LDA predicts that a two-dimensional structure of Ge2PbC3 [P3m1] (1-layer slab) (remark: doubtful: it includes the strain energy of another functional's geometry) has a ΔH_f of 0.95 eV/atom.
MACE-MPA-0 (machine-learned potential) gives Al substituting for Si (site 1 of 3) in SnSi3O8 [Pmmm] (1 in 9) an energy of substitution of 0.12 eV.
optB86b-vdW predicts that a (110)-oriented TiGeSi surface [Fdd2] (10.6-Å-thick slab) (remark: doubtful: it includes the strain energy of another functional's geometry) has a surface energy σ of 1.85 J/m².
PBE predicts that a (11-20)-oriented Ga2NP surface [R3m] (5.3-Å-thick slab) has a surface energy σ of 0.65 J/m².
HSE06@PBE predicts that a (11-20)-oriented ZnCd2Se2Te surface [P3m1] (8.8-Å-thick slab) has an E_vac − E_CBM of 3.91 eV.
PBE predicts that HfTiSi4 [Amm2] has an average volume per atom of 15.4 A^3/atom.
PW91 predicts that NaLiTa2O6 [R3] (remark: doubtful) has an average electron effective mass of 0.86 m_e.
PBE predicts that a (001)-oriented CoPtNi surface [P2/m] (12.8-Å-thick slab) has a magnetic moment per atom of 0.98 μB per atom.
PBEsol gives bismuth substituting for hafnium in Ti2HfCN2 [P-3m1] (1 out of 4) an average DOS within approximately ±0.4 eV of the Fermi level of 0.290 states/eV per atom.
r2SCAN gives NiAl5 [P2/m] a minimum atomic pair distance r_min of 2.584 angstrom.
SevenNet-l3i5+D3(BJ) (machine-learned potential) predicts that SnGeO4 [Cmmm] has a Hill-averaged shear modulus G_H of 102.7 GPa and a Hill-averaged Young's modulus of 263.4 GPa.
PBE gives a (010)-oriented Ta3CN2 surface [Amm2] (4.6-Å-thick slab) a surface energy σ of 3.14 J/m².
HSE06@PBE gives neutral antisite selenium on the sulfur sublattice (site 2 of 3) in W2S3Se [P3m1] (24-atom simulation cell) a calculated maximum bandgap in the neighbourhood of the Fermi energy of 1.301 eV and a calculated E_LUMO − E_HOMO of 1.301 eV.
PBE+D3(BJ) gives a two-dimensional structure of Hf2Zr3S10 [C2/m] (1-layer slab) an E_vac − E_VBM of 6.37 eV.
PBE gives a (010)-oriented Sc4AlInN6 surface [C2/m] (4.7-Å-thick slab) a calculated band gap E_g of 0.00 eV.
PBEsol predicts that neutral antisite silicon on the carbon sublattice in CSi5N8 [I-4] (56-atom simulation cell) has an average displacement of first-nearest-neighbor atoms away from the defect site of 0.213 angstrom and a maximum host-atom displacement of 0.215 angstrom.